DFT results

HSE06+D3(BJ) run on Se18S8I in P1, far pair (remark: doubtful: it includes the strain energy of another functional's geometry) finished: pair interaction energy E_int (negative values indicate attraction) = -0.172 eV
MS-PBEl run on triclinic Al5B20C2N23 in P1, #1, middle impurity pair (remark: doubtful: it includes the strain energy of another functional's geometry) finished: pair interaction energy E_int (negative values indicate attraction) = -0.666 eV
HSE06 run on Sr9Al8SnSi18 in C2/m, close pair (remark: doubtful: it includes the strain energy of another functional's geometry) finished: pair interaction energy E_int (negative values indicate attraction) = 0.102 eV
CHGNet 0.3.0 (machine-learned potential) run on trigonal TaTi4W13 in P3m1, #156, dopants close together (remark: doubtful: the cells may differ in a second way, such as a distortion that only some of them made, so their differences needn't come from the stated change) finished: pair interaction energy E_int (negative values indicate attraction) = 0.253 eV